DFT results

AgCu3Al3 (space group R3m) by DFT-r2SCAN → near-Fermi-level density of states (DOS, window half-width ≈ 0.4 eV) 0.274 states/eV per atom
orthorhombic ZnSiN2 (space group Pna21), Sb substituting for Si, 1 in 8 by r2SCAN-L → total spin magnetic moment of the cell 1 μB, largest atomic spin magnetic moment 0.186 μB